trigonal ordered GaTe0.125Se0.5S0.375 [P3m1], (0001)-plane biaxial strain: -1.6% | r²SCAN+D3(BJ) | volume: 23.5 Å³ per atom
monoclinic TaNb10 intermetallic [C2/m], (001)-plane biaxial strain: +1% | r2SCAN meta-GGA | lattice constant a: 16.98 Å | lattice constant b: 3.329 Å | lattice constant c: 7.250 Å | density: 9.274 g/cm³ | mean distance to the nearest neighbour: 2.827 Å | shortest distance from Nb to its first shell of neighbours: 2.818 Å
Ga2Al5P4As3 [R3m] | PET-OMAD-S (machine-learned potential) | volume: 21.4 Å³ per atom
rhombohedral SnS2 (stannic sulfide) [R-3m], under 4 GPa | RS-DDH (remark: doubtful: the k-mesh, or the interpolation on it, may be too coarse) | calculated band gap: 2.07 eV [measured: SnS2 (hexagonal, P-3m1) at ambient pressure: band gap 2.22 eV (300 K)]
orthorhombic strontium molybdenum trioxide, (001)-plane biaxial strain: +1.6% | r2SCAN meta-GGA | volume: 12.7 Å³ per atom
cubic titanium iridium nitride Ti3IrN [Pm-3m] | PET-OMat-S (machine-learned potential) | bulk modulus: 200 GPa
orthorhombic H5NCl2 [Imm2] | PET-OMat-S+D3(BJ) (machine-learned potential) | lowest optical phonon at the zone centre (negative if imaginary): 76.41 cm⁻¹
tetragonal Sr2Zn3Al5 intermetallic [P-4m2] | r2SCAN meta-GGA | volume: 21.0 Å³ per atom
tetragonal CaB2S4 [I4/m] | HSE06 hybrid DFT | volume: 18.9 Å³ per atom
triclinic C12H4F4Cl2O2 [P-1], under 2 GPa | r²SCAN+D3(BJ) | longest distance from C to its first shell of neighbours: 1.386 Å | change in volume: -11.39 %
NaTi2O4 [Pnma] | HSE06 hybrid DFT | net magnetic moment: 0.14 μB per atom
tetragonal Mg2ZrAu intermetallic [I4/mmm] | DFT-LDA (remark: doubtful: it includes the strain energy of another functional's geometry) | formation energy: -0.33 eV per atom
tetragonal Ni4Pd3 intermetallic [I4/mmm] | DFT (PBEsol) | density of states within about 0.2 eV of the Fermi level: 1.492 states/eV per atom | spin polarisation near the Fermi level: -70.31 % | largest spin moment on one atom: 0.760 μB
Ni4S [I-42m], on the lattice of Pd4S | DFT (PBEsol) | mean distance to the nearest neighbour: 2.221 Å | mean distance from the Ni site to its 2 nearest neighbours: 2.345 Å
orthorhombic PuIn2 intermetallic [Cmmm] | MS1 (remark: not the ground state; doubtful: it includes the strain energy of another functional's geometry) | formation energy: -0.31 eV per atom
trigonal Pt4VSe8Te2 [P3m1] | r²SCAN+D3(BJ) | volume: 21.9 Å³ per atom